Simulation summary

We ran r2SCAN on Ba2MgAgAl4 (space group C2/m, monoclinic) ([010] axis strained uniaxially by +1.6%) (remark: doubtful) and found that its strain energy E_s is 1.644 meV atom⁻¹.
When Ga5Al3TeSe7 (space group P3m1, trigonal) (-1.5% (0001) biaxial strain) is calculated with PET-OMat-S+D3(BJ) (machine-learned potential), the strain energy E_s is 3.864 meV atom⁻¹ and the average in-plane stress (tensile positive) is -1.696 GPa.